compound  symmetry  method  cell length a [Å]  lattice parameter b [Å]  unit-cell parameter c [Å]
HfSn3S8  No. 6  r²SCAN+D3(BJ)  6.356  3.647  11.92